Simulation summary

Si (space group Fd-3m), N interstitial at the vacancy-type Frank partial, Burgers vector 1/3⟨111⟩, line along ⟨110⟩, fault plane (111), core structure: 5/7 ring, with every atom fourfold, one defect per 15.4 Å of line by DFT-r2SCAN → shortest bond length of N at the dislocation core in the 0 charge state 1.74 Å, Löwdin charge on N at the dislocation core in charge state 0 -0.93 e, Hirshfeld moment on the N atom at the dislocation core (q = 0) 0.01 μ_B, separation between the most favourable binding site and the centre of the dislocation core in charge state 0 1.4 Å, Voronoi excess volume, before segregation, of its most favourable core site at charge 0 2.2 %